DFT results

compound, symmetry, system, theory, remark, result, measured
HgZnSTe, Pmm2, under biaxial strain of +1.6% in the (001) plane, GGA-PBE, -, cell parameter a 4.298 Å; lattice constant b 4.402 Å; unit-cell edge length c 5.985 Å; mass density 6.242 g/cm³; avg. NN distance rNN 2.553 Å; shortest Te–X distance (X in the first shell) 2.664 Å, -
tin dioxide, P6₂22, -, GGA-PBE, -, cell parameter a 6.034 Å; unit-cell edge length c 6.646 Å; mass density 3.583 g/cm³; avg. NN distance rNN 1.951 Å; closest interatomic contact involving tin 1.951 Å, SnO2 (P42/mnm): density = 7 g/cm³ (288 to 298 K)
Pd6GeSi2, P-6, at 9 GPa, GGA-PBEsol, -, cell parameter a 6.483 Å; unit-cell edge length c 3.358 Å; mass density 10.43 g/cm³; avg. NN distance rNN 2.445 Å, -
RuNiGeSi, Pmn2₁, -, GGA-PBEsol, -, cell parameter a 3.071 Å; lattice constant b 5.507 Å; unit-cell edge length c 6.263 Å; mass density 8.168 g/cm³; avg. NN distance rNN 2.359 Å, -
titanium dioxide, Pnma, -, GGA-PBEsol, -, cell parameter a 5.922 Å; lattice constant b 3.724 Å; unit-cell edge length c 9.013 Å; mass density 2.668 g/cm³; avg. NN distance rNN 1.826 Å; shortest Ti–X distance (X in the first shell) 1.772 Å, TiO2 (orthorhombic): density = 4170 kg/m³ (293 K)
TlCrOF3, P21, -, PBE+U, -, cell parameter a 5.214 Å; lattice constant b 5.212 Å; unit-cell edge length c 6.808 Å; lattice parameter β (conventional cell) 90.40 degrees, -
HfSeTe, C2/m, -1.5% axial strain in the [010] direction, PBE+D3(BJ), -, cell parameter a 14.31 Å; lattice constant b 3.749 Å; unit-cell edge length c 6.606 Å; mass density 8.036 g/cm³; avg. NN distance rNN 2.727 Å; shortest Te–X distance (X in the first shell) 2.880 Å, -
Ba2PbSnO6, Fm-3m, at 6 GPa, GGA-PBEsol, -, cell parameter a 8.288 Å; mass density 8.128 g/cm³; avg. NN distance rNN 2.217 Å; average distance from the Pb site to its 6 nearest neighbors 2.116 Å, -
Ba₂TiSnO₆ (barium titanium tin oxide), P4/mmm, under biaxial strain of +1.5% in the (001) plane, GGA-PBEsol, -, cell parameter a 4.128 Å; unit-cell edge length c 8.021 Å; mass density 6.525 g/cm³; avg. NN distance rNN 2.178 Å; shortest Ti–X distance (X in the first shell) 1.929 Å; distance from Ti to its farthest first-shell neighbor 2.064 Å, -
Mo₃S₄Te₂, -, isolated sheet, GGA-PBEsol, -, cell parameter a 3.254 Å; lattice constant b 16.79 Å; avg. NN distance rNN 2.458 Å; out-of-plane distance between the outermost atoms 3.519 Å; shortest Mo–X distance (X in the first shell) 2.375 Å; distance from Mo to its farthest first-shell neighbor 2.700 Å, -
tantalum pentoxide, I4/mmm, -, GGA-PBE, -, cell parameter a 5.292 Å; unit-cell edge length c 9.628 Å; mass density 5.443 g/cm³; avg. NN distance rNN 1.922 Å; closest interatomic contact involving tantalum 1.899 Å, Ta2O5 (rhombic): density = 8.2 g/cm³
LiVF₄ (lithium vanadium fluoride), I4₁md, -, GGA-PBEsol, -, cell parameter a 6.508 Å; unit-cell edge length c 6.069 Å; mass density 3.459 g/cm³; avg. NN distance rNN 1.916 Å; shortest F–X distance (X in the first shell) 1.885 Å; distance from F to its farthest first-shell neighbor 2.165 Å, -
Ca₂TiGeN₄, I-4, -, GGA-PBEsol, doubtful: the cell's symmetry or starting geometry may have kept it from a lower structure, cell parameter a 5.374 Å; unit-cell edge length c 7.587 Å; mass density 3.891 g/cm³; avg. NN distance rNN 2.011 Å; shortest Ge–X distance (X in the first shell) 1.875 Å; distance from Ge to its farthest first-shell neighbor 1.875 Å, -
Hg2Zn2SeTe3, Pm, +2% biaxial strain in the (001) plane, GGA-PBE, -, cell parameter a 7.875 Å; lattice constant b 4.538 Å; unit-cell edge length c 14.64 Å; mass density 6.413 g/cm³; avg. NN distance rNN 2.680 Å; shortest Zn–X distance (X in the first shell) 2.483 Å, -
WO3, P4/nmm, +1.6% biaxial strain in the (001) plane, DFT-LDA, -, cell parameter a 5.390 Å; unit-cell edge length c 3.834 Å; mass density 6.912 g/cm³; avg. NN distance rNN 1.849 Å; shortest W–X distance (X in the first shell) 1.786 Å; distance from W to its farthest first-shell neighbor 2.048 Å, "unstrained WO3 (P21/c): density = 7.16 g/cm³; unstrained WO3 (tetragonal, P4/nmm): a = 5.25, c = 3.915 Å (above 700 °C)"
Ag₄SeTe, Pc, pressurized to 1 GPa, r2SCAN meta-GGA, -, cell parameter a 7.807 Å; lattice constant b 4.402 Å; unit-cell edge length c 8.913 Å; mass density 8.237 g/cm³; avg. NN distance rNN 2.756 Å; shortest Te–X distance (X in the first shell) 2.768 Å, -
Ta2NbVO10, Pm, -, GGA-PBE, -, cell parameter a 3.970 Å; lattice constant b 3.801 Å; unit-cell edge length c 12.77 Å; mass density 5.736 g/cm³; avg. NN distance rNN 1.836 Å; lattice parameter β (conventional cell) 90.02 degrees, -
In₆Ga₂Te₃Se₅, Pm, under biaxial strain of +2% in the (001) plane, r2SCAN+D3(BJ), -, cell parameter a 7.194 Å; lattice constant b 4.141 Å; unit-cell edge length c 16.91 Å; mass density 5.294 g/cm³; avg. NN distance rNN 2.651 Å; shortest Ga–X distance (X in the first shell) 2.522 Å, -
intermetallic Ag₂CuIn, P3m1, under biaxial strain of +1.5% in the (0001) plane, GGA-PBEsol, -, cell parameter a 3.020 Å; unit-cell edge length c 17.42 Å; mass density 9.511 g/cm³; avg. NN distance rNN 2.724 Å; shortest Cu–X distance (X in the first shell) 2.467 Å; distance from Cu to its farthest first-shell neighbor 3.020 Å, -
HfNb₂TiO₈ (hafnium niobium titanium oxide), Cmm2, +1.5% axial strain in the [001] direction, GGA-PBEsol, -, cell parameter a 6.694 Å; lattice constant b 6.707 Å; unit-cell edge length c 6.217 Å; mass density 6.426 g/cm³; avg. NN distance rNN 2.016 Å; shortest Hf–X distance (X in the first shell) 2.068 Å, -
ScGa₂AlO₆ (scandium gallium aluminum oxide), R3, under biaxial strain of -1% in the (0001) plane, GGA-PBEsol, -, cell parameter a 4.989 Å; unit-cell edge length c 13.52 Å; mass density 5.253 g/cm³; avg. NN distance rNN 1.914 Å; shortest Al–X distance (X in the first shell) 1.882 Å; distance from Al to its farthest first-shell neighbor 1.978 Å, -
CdHgZnTe₃ (cadmium mercury zinc telluride), Imm2, under biaxial strain of +1.5% in the (001) plane, r2SCAN meta-GGA, -, cell parameter a 4.587 Å; lattice constant b 4.596 Å; unit-cell edge length c 18.98 Å; mass density 6.319 g/cm³; avg. NN distance rNN 2.763 Å; shortest Te–X distance (X in the first shell) 2.692 Å, -
InNaSe (indium sodium selenide), P4/mmm, -, GGA-PBE, -, cell parameter a 4.146 Å; unit-cell edge length c 5.533 Å; mass density 3.785 g/cm³; avg. NN distance rNN 2.822 Å, -
intermetallic Fe₃PtNi₄, R-3m, -, GGA-PBEsol, -, cell parameter a 5.044 Å; unit-cell edge length c 12.42 Å; mass density 10.87 g/cm³; avg. NN distance rNN 2.522 Å; shortest Fe–X distance (X in the first shell) 2.522 Å; distance from Fe to its farthest first-shell neighbor 2.531 Å, -
Nb₂CN, Pmmn, +1% axial strain in the [001] direction, GGA-PBEsol, -, cell parameter a 3.111 Å; lattice constant b 4.393 Å; unit-cell edge length c 6.337 Å; mass density 8.121 g/cm³; avg. NN distance rNN 2.184 Å; shortest Nb–X distance (X in the first shell) 2.180 Å, -
TaSi₅C₆, P3m1, under biaxial strain of +2% in the (0001) plane, GGA-PBE, -, cell parameter a 3.201 Å; unit-cell edge length c 15.64 Å; mass density 4.707 g/cm³; avg. NN distance rNN 1.932 Å; shortest Si–X distance (X in the first shell) 1.903 Å; distance from Si to its farthest first-shell neighbor 1.945 Å, -
Sr₆Ru₂ZnO₁₂ (strontium ruthenium zinc oxide), C2/m, under biaxial strain of +2.4% in the (001) plane, GGA-PBEsol, -, cell parameter a 16.82 Å; lattice constant b 5.605 Å; unit-cell edge length c 6.805 Å; mass density 5.593 g/cm³; avg. NN distance rNN 2.085 Å; shortest Sr–X distance (X in the first shell) 2.380 Å, -
LaYTe₆ (lanthanum yttrium telluride), Amm2, under biaxial strain of +1% in the (001) plane, PBE+D3(BJ), -, cell parameter a 4.373 Å; lattice constant b 4.371 Å; unit-cell edge length c 25.51 Å; mass density 6.766 g/cm³; avg. NN distance rNN 3.147 Å; shortest Te–X distance (X in the first shell) 3.091 Å, -
AgLiSb₂Cl₁₂, R-3m, pressurized to 5 GPa, GGA-PBEsol, -, cell parameter a 6.699 Å; unit-cell edge length c 33.27 Å; mass density 3.019 g/cm³; avg. NN distance rNN 2.362 Å; average distance from the Cl site to the atoms in its nearest-neighbour shell 2.355 Å, -
RuTaO₄ (ruthenium tantalum oxide), Cmmm, pressurized to 5 GPa, GGA-PBE, -, cell parameter a 6.529 Å; lattice constant b 6.628 Å; unit-cell edge length c 3.118 Å; mass density 8.517 g/cm³; avg. NN distance rNN 2.001 Å; average distance from the Ta site to its 6 nearest neighbors 2.006 Å, -
GeSi₄, R3m, -0.75% axial strain in the [11-20] direction, GGA-PBEsol, -, cell parameter a 3.871 Å; unit-cell edge length c 47.46 Å; mass density 3.006 g/cm³; avg. NN distance rNN 2.360 Å; shortest Si–X distance (X in the first shell) 2.348 Å; distance from Si to its farthest first-shell neighbor 2.401 Å, -
GeY2S4, I-4m2, +2.25% uniaxial strain along [001], GGA-PBE, -, cell parameter a 5.488 Å; unit-cell edge length c 11.24 Å; mass density 3.713 g/cm³; avg. NN distance rNN 2.737 Å; shortest S–X distance (X in the first shell) 2.729 Å; distance from S to its farthest first-shell neighbor 2.880 Å, -